Bi2Sn3S8 (C2/m) | r2SCAN+rVV10 | average atomic basin volume of bismuth from Bader analysis: 25.2 Å³ | average atomic basin volume of tin from Bader analysis: 16.9 Å³ | average atomic basin volume of sulfur from Bader analysis: 30.0 Å³
TiW (No. 227) | r2SCAN | average atomic basin volume of titanium from Bader analysis: 10.6 Å³ | average atomic basin volume of tungsten from Bader analysis: 21.7 Å³
Ca2InO3F (P4/nmm) | r2SCAN | average atomic basin volume of calcium from Bader analysis: 13.2 Å³ | average atomic basin volume of indium from Bader analysis: 10.9 Å³ | average atomic basin volume of oxygen from Bader analysis: 15.7 Å³ | average atomic basin volume of fluorine from Bader analysis: 17.1 Å³
Pt5InAs (P4/mmm) | r2SCAN | average atomic basin volume of platinum from Bader analysis: 17.9 Å³ | average atomic basin volume of indium from Bader analysis: 12.8 Å³ | average atomic basin volume of arsenic from Bader analysis: 12.5 Å³
rubidium hexafluorogermanate (No. 164) | r2SCAN | average atomic basin volume of rubidium from Bader analysis: 23.9 Å³ | average atomic basin volume of germanium from Bader analysis: 5.5 Å³ | average atomic basin volume of fluorine from Bader analysis: 14.5 Å³
C2H6O6Zn (P21/c) | r2SCAN+rVV10 | average atomic basin volume of zinc from Bader analysis: 8.8 Å³ | average atomic basin volume of hydrogen from Bader analysis: 3.0 Å³ | average atomic basin volume of carbon from Bader analysis: 6.2 Å³ | average atomic basin volume of oxygen from Bader analysis: 16.2 Å³
RhSnBi (No. 216) | r2SCAN | average atomic basin volume of rhodium from Bader analysis: 20.9 Å³ | average atomic basin volume of tin from Bader analysis: 22.9 Å³ | average atomic basin volume of bismuth from Bader analysis: 25.8 Å³
Ca3CeNp2N6 (No. 12) | r2SCAN | average atomic basin volume of calcium from Bader analysis: 12.6 Å³ | average atomic basin volume of cerium from Bader analysis: 16.7 Å³ | average atomic basin volume of neptunium from Bader analysis: 17.2 Å³ | average atomic basin volume of nitrogen from Bader analysis: 16.1 Å³
YHfSi (No. 129) | r2SCAN | average atomic basin volume of yttrium from Bader analysis: 17.4 Å³ | average atomic basin volume of hafnium from Bader analysis: 18.6 Å³ | average atomic basin volume of silicon from Bader analysis: 31.4 Å³
ScNiRuAl (No. 47) | r2SCAN | average atomic basin volume of scandium from Bader analysis: 9.4 Å³ | average atomic basin volume of nickel from Bader analysis: 16.9 Å³ | average atomic basin volume of ruthenium from Bader analysis: 22.4 Å³ | average atomic basin volume of aluminum from Bader analysis: 7.9 Å³
RhPt6Au (No. 123) | r2SCAN | average atomic basin volume of rhodium from Bader analysis: 13.3 Å³ | average atomic basin volume of platinum from Bader analysis: 15.8 Å³ | average atomic basin volume of gold from Bader analysis: 15.6 Å³
PdCrSbO6 (P42nm) | r2SCAN+U | average atomic basin volume of palladium from Bader analysis: 10.8 Å³ | average atomic basin volume of chromium from Bader analysis: 7.6 Å³ | average atomic basin volume of antimony from Bader analysis: 9.0 Å³ | average atomic basin volume of oxygen from Bader analysis: 11.5 Å³
BaCuAs2 (No. 63) | r2SCAN | average atomic basin volume of barium from Bader analysis: 25.5 Å³ | average atomic basin volume of copper from Bader analysis: 14.6 Å³ | average atomic basin volume of arsenic from Bader analysis: 25.6 Å³
Mo5B2As (No. 140) | r2SCAN | average atomic basin volume of molybdenum from Bader analysis: 13.7 Å³ | average atomic basin volume of boron from Bader analysis: 9.0 Å³ | average atomic basin volume of arsenic from Bader analysis: 16.1 Å³
copper trifluoride (No. 182) | r2SCAN | average atomic basin volume of copper from Bader analysis: 7.0 Å³ | average atomic basin volume of fluorine from Bader analysis: 11.6 Å³
Y3VO6 (No. 148) | r2SCAN+U | average atomic basin volume of yttrium from Bader analysis: 12.8 Å³ | average atomic basin volume of vanadium from Bader analysis: 8.1 Å³ | average atomic basin volume of oxygen from Bader analysis: 14.9 Å³
Sc3Co2Si4 (No. 12) | r2SCAN | average atomic basin volume of scandium from Bader analysis: 10.8 Å³ | average atomic basin volume of cobalt from Bader analysis: 14.7 Å³ | average atomic basin volume of silicon from Bader analysis: 18.9 Å³
LaRh4Ga6 (P-6m2) | r2SCAN | average atomic basin volume of lanthanum from Bader analysis: 21.0 Å³ | average atomic basin volume of rhodium from Bader analysis: 19.2 Å³ | average atomic basin volume of gallium from Bader analysis: 14.0 Å³
Ba2ZnS2F2 (No. 115) | r2SCAN | average atomic basin volume of barium from Bader analysis: 23.9 Å³ | average atomic basin volume of zinc from Bader analysis: 13.5 Å³ | average atomic basin volume of sulfur from Bader analysis: 30.7 Å³ | average atomic basin volume of fluorine from Bader analysis: 14.4 Å³
FrTiPo2 (No. 15) | r2SCAN+rVV10 | average atomic basin volume of francium from Bader analysis: 46.7 Å³ | average atomic basin volume of titanium from Bader analysis: 14.7 Å³ | average atomic basin volume of polonium from Bader analysis: 57.2 Å³
Li20Si3P3S23Cl (No. 6) | r2SCAN | average atomic basin volume of lithium from Bader analysis: 3.8 Å³ | average atomic basin volume of silicon from Bader analysis: 5.6 Å³ | average atomic basin volume of phosphorus from Bader analysis: 10.2 Å³ | average atomic basin volume of sulfur from Bader analysis: 34.7 Å³ | average atomic basin volume of chlorine from Bader analysis: 31.1 Å³
K2CaNpTe4 (No. 10) | r2SCAN+rVV10 | average atomic basin volume of potassium from Bader analysis: 22.5 Å³ | average atomic basin volume of calcium from Bader analysis: 14.8 Å³ | average atomic basin volume of neptunium from Bader analysis: 22.6 Å³ | average atomic basin volume of tellurium from Bader analysis: 51.2 Å³
Na2CeTiCl8 (No. 10) | r2SCAN+U+rVV10 | average atomic basin volume of sodium from Bader analysis: 9.1 Å³ | average atomic basin volume of cerium from Bader analysis: 20.4 Å³ | average atomic basin volume of titanium from Bader analysis: 9.7 Å³ | average atomic basin volume of chlorine from Bader analysis: 32.7 Å³
ScPt6Al (No. 123) | r2SCAN | average atomic basin volume of scandium from Bader analysis: 9.0 Å³ | average atomic basin volume of platinum from Bader analysis: 17.9 Å³ | average atomic basin volume of aluminum from Bader analysis: 5.3 Å³